{"formula": "MAX-phase niobium gallium carbide", "case": "substitutional germanium impurity at the gallium site, 1 in 8", "xc": "HSE06 hybrid DFT", "DOS within ~0.4 eV of EF [states/eV per atom]": 0.319}
{"formula": "Sn₃ZrS₄Se₄", "sg": "C2/m", "case": "substitutional iodine impurity at the sulfur site (next to 2 Sn and 1 Zr), 1 in 8", "xc": "DFT (PBEsol)", "DOS within ~0.4 eV of EF [states/eV per atom]": 0.208}
{"formula": "MoNbTa₃S₁₀", "sg": "Cm", "case": "substitutional selenium impurity at the sulfur site (site 7 of 10), 1 in 30", "xc": "HISS", "remark": "doubtful: the average over energy may be far from the value at the Fermi level itself, and can even change the other way", "DOS within ~0.4 eV of EF [states/eV per atom]": 0.439}
{"formula": "La4SbP2Se", "sg": "P2/m", "case": "neutral O interstitial, 32-atom cell", "xc": "vdW-DF3-opt2", "DOS within ~0.4 eV of EF [states/eV per atom]": 0.220}